DFT results

Q: What does PBEsol on HSE06 geometries give for the nitrogen-carbon pair (N_i–C_Si) in Si (charge 0, spin 1/2, about C1 symmetry, nucleus: Si with 1 N at 1.79 Å and 3 Si at 2.33 to 2.45 Å, 3.05 Å from the atom with the most spin) (remark: the isotropic part lacks core polarization)?
A: The A_iso(²⁹Si) is -56.8 MHz and the b(²⁹Si) (A∥ = a + 2b) is -1.43 MHz.

Task: estimate the DD-PBE0 on HSE06 geometries result for a tungsten-for-silicon substitution (WSi) in 4H-SiC (4H polytype, charge +1, spin 1/2, on the quasi-cubic site of Si, about Cs symmetry, nucleus: Si with 4 C at 1.87 to 1.90 Å, 3.09 Å from the atom with the most spin) (remark: the isotropic part lacks core polarization).
Answer: A_iso(²⁹Si) -71.5 MHz and b(²⁹Si) (A∥ = a + 2b) -3.88 MHz

Task: estimate the DD-PBE0 on HSE06 geometries result for an interstitial boron atom (B_i) in alpha-quartz SiO2 (charge +2, spin 1/2, about C1 symmetry, nucleus: Si with 4 O at 1.58 to 1.77 Å, 2.86 Å from the atom with the most spin) (remark: this charge is never the stable one; the isotropic part lacks core polarization).
Answer: A_iso(²⁹Si) -39.1 MHz and b(²⁹Si) (A∥ = a + 2b) -2.53 MHz

Q: What does DD-PBE0 on HSE06 geometries give for the oxygen-carbon pair (O_i–C_N) in β-Si3N4 (space group P63/m) (charge 0, spin 1/2, on the N site with 3 Si at a mean 1.74 Å, about Cs symmetry, nucleus: Si with 3 N at 1.72 to 1.73 Å and 1 C at 1.89 Å, 2.54 Å from the atom with the most spin, mean of 2 alike) (remark: the isotropic part lacks core polarization)?
A: The A_iso(²⁹Si) is -113 MHz and the b(²⁹Si) (A∥ = a + 2b) is -10.4 MHz.